Computed values

## CdK₂S₄Sn in I4̄
DFT (LDA) results
mean electron mass: 0.31 m_e

## HfS₆Se₂Sn₃ in R3̄m
DFT (PBEsol) results
mean electron mass: 0.42 m_e

## GaS₄SrTl in P4/nbm
r2SCAN+D3(BJ)-ATM+SOC results
mean electron mass: 0.34 m_e

## BaSr3S4 in P4/mmm
MGGAC results
mean electron mass: 0.45 m_e

## O₉Sr₃Y₄ in R3
TASK results
mean electron mass: 0.59 m_e

## BaSSe₂ in P4̄2₁m
PBEsol+D3 results
mean electron mass: 0.38 m_e

## BiCa₄ClTe₂ in I4/mmm
AK13 results
mean electron mass: 0.52 m_e

## ordered In₀.₆Ga₀.₂Al₀.₂P in R3m
DFT (PBEsol) results
mean electron mass: 0.10 m_e

## InN₆Sc₅ in Pmmm
DFT (r2SCAN) results
remark: doubtful
mean electron mass: 0.31 m_e

## GaAlSSe2 in Cc
DFT (LDA) results
mean electron mass: 0.20 m_e

## Rb3YCl6 in R-3
HISS results
mean electron mass: 0.48 m_e

## H₂ILi in P2₁/m
r2SCAN+D3(BJ) results
mean electron mass: 0.56 m_e

## LiNbPtZn in F4̄3m
DFT (LDA) results
mean electron mass: 0.19 m_e

## wolframite-type gallium tantalate in P2/c
OFR2 results
mean electron mass: 0.93 m_e

## Pb₃SeTe₅Zn₃ in Cm
r2SCAN+rVV10 results
remark: doubtful
mean electron mass: 0.27 m_e

## Tl2MnSnSe4 in I-42m
DFT (PBEsol) results
mean electron mass: 0.38 m_e

## Mg2CdHgZnSe5 in Cm
DFT (PBEsol) results
mean electron mass: 0.10 m_e

## CdCl₆RhTl in P312
SCAN+rVV10 results
mean electron mass: 1.10 m_e

## gallium niobate in Pnc2
TASK results
remark: doubtful
mean electron mass: 2.76 m_e

## ordered Sr₀.₅Ba₀.₅O₂ in C2/m
PBEsol+D3(BJ) results
mean electron mass: 0.59 m_e

## ordered Cs₀.₇₅Rb₁.₂₅Se in Pm
HISS+SOC results
mean electron mass: 0.31 m_e

## lithium aluminum disulfide in P3̄m1
AM05 results
mean electron mass: 0.43 m_e

## AlPS₂SeTe in P1, 1:1 superlattice
DFT (LDA) results
mean electron mass: 0.76 m_e

## Al3P2As in Imm2
r2SCAN+D3(BJ) results
remark: doubtful
mean electron mass: 0.32 m_e

## MgAg2SiTe4 in I-4
hybrid DFT (HSE06) results
mean electron mass: 0.16 m_e

## Ag₂GeS₂Te₂Zn in Fmm2
hybrid DFT (HSE06) results
remark: doubtful: the gap is so narrow that the bands may be inverted
mean electron mass: 0.12 m_e

## In2MnZnF6 in Fm-3m
r2SCAN+rVV10 results
mean electron mass: 0.42 m_e

## BiBr₆CdIn in P312
EV93 results
mean electron mass: 1.16 m_e

## In₃S₂Sc₂Te₄Y in C2
DFT (r2SCAN) results
mean electron mass: 1.07 m_e

## Lu₂MgO₄ in Fd3̄m
AM05 results
mean electron mass: 0.40 m_e

## AlAsPY in R3m
hybrid DFT (HSE06) results
mean electron mass: 1.45 m_e

## Mg₂PbSb₄Si in I4̄
DFT (r2SCAN) results
mean electron mass: 0.28 m_e